Computed values

When Ag₃Ni₃O₄ in No. 166 is calculated with PET-OMat-S (machine-learned potential) (remark: without LO-TO splitting), the top zone-centre optical mode is 629 cm-1.
When Zn2Cd3S2Te3 in Imm2 is calculated with r2SCAN (remark: without LO-TO splitting), the top zone-centre optical mode is 290 cm-1.
We ran r2SCAN on Nb₂CuSb₃ in No. 115 (uniaxial strain ε = -0.75% along [001]) (remark: without LO-TO splitting) and found that its top zone-centre optical mode is 228 cm-1.
When Sn₄HfS₆Se₄ in No. 156 (-1.5% (0001) biaxial strain) is calculated with rVV10 (remark: without LO-TO splitting), the top zone-centre optical mode is 332 cm-1.